Calculated properties

BN (P6̄m2) by rev-vdW-DF2 => relative energy of a competing Fmm2 phase (this structure = 0) 0.002 eV atom⁻¹, relative energy of a competing P63/mmc phase (this structure = 0) 0.002 eV atom⁻¹